We ran r2SCAN on the (010) surface of Ba2PdPH (P21/m) (8.8 Å film) and found that its surface energy is 0.52 J/m².

When the (010) surface of CsVCl6 (C2/m) (17.2 Å film) is calculated with MS0 (remark: doubtful: it includes the strain energy of another functional's geometry), the surface energy is 0.05 J/m².